Computed values

* bixbyite indium(III) oxide (Ia-3, cubic), substitutional Cd on the In site (Cd_In), charge +1, spin 1, on the In site with 6 O at a mean 2.19 Å, about C2 symmetry, nucleus: In with 6 O at 2.13 to 2.22 Å, 4.33 Å from the atom with the most spin, mean of 2 alike: r2SCAN on HSE06 geometries (remark: a lower, rearranged state exists) quadrupole coupling eQVzz/h of ¹¹⁵In -102 MHz, net spin on the atom (in its Voronoi cell) -0.001 electrons
* rutile tin dioxide (P4_2/mnm, tetragonal), defect pair of substitutional In on the Sn site and substitutional Ga on the Sn site (In_Sn–Ga_Sn), charge -1, spin 1/2, about Cs symmetry, nucleus: In with 6 O at 2.11 to 2.28 Å, part of the defect, 2.28 Å from the atom with the most spin: HSE06 quadrupole coupling eQVzz/h of ¹¹⁵In 157 MHz, field-gradient asymmetry η 0.29, net spin on the atom (in its Voronoi cell) -0.004 electrons, net s spin on the atom (in its PAW sphere) -0.002 electrons, net p spin on the atom (in its PAW sphere) -0.004 electrons, net d spin on the atom (in its PAW sphere) -0.001 electrons
* monoclinic IGZO (P2/m, monoclinic), defect pair of a Zn-on-Ga antisite defect and substitutional W on the In site (Zn_Ga–W_In), Ga and Zn ordered in rows, charge 0, spin 1, on the In site with 6 O at a mean 2.19 Å, about Cs symmetry, nucleus: In with 6 O at 2.14 to 2.21 Å, 3.32 Å from the atom with the most spin, mean of 2 alike: HSE06 (remark: sensitive to the k-mesh) quadrupole coupling eQVzz/h of ¹¹⁵In 158 MHz, field-gradient asymmetry η 0.53, net spin on the atom (in its Voronoi cell) 0.020 electrons, net s spin on the atom (in its PAW sphere) 0.019 electrons, net p spin on the atom (in its PAW sphere) 0.005 electrons, net d spin on the atom (in its PAW sphere) 0.001 electrons
* β-Ga2O3 (C2/m), In on Ga's site next to a vacancy of O, charge +1, spin 1/2, on the Ga site with 4 O at a mean 1.84 Å and the O site with 3 Ga at a mean 1.91 Å, about Cs symmetry, nucleus: In with 3 O at 2.05 to 2.07 Å, part of the defect and with the most spin: HSE06 (remark: this charge is never the stable one) quadrupole coupling eQVzz/h of ¹¹⁵In 86.7 MHz, field-gradient asymmetry η 0.04, net spin on the atom (in its Voronoi cell) 0.439 electrons, net s spin on the atom (in its PAW sphere) 0.164 electrons, net p spin on the atom (in its PAW sphere) 0.115 electrons, net d spin on the atom (in its PAW sphere) 0.001 electrons